Crystal; Space group; Case; Theory; Work function [eV]
tetragonal Hf4NiIr intermetallic; I422; (100) slab; r²SCAN; 3.80
hexagonal As1 Sc4 Te3; P63/mmc; (10-10) slab; r2SCAN+rVV10; 3.72